First-principles data

Within SevenNet-l3i5 (machine-learned potential), Hf₂TiC₂N (space group P3̄m1) is found to have a V/N of 11.6 Å³/atom.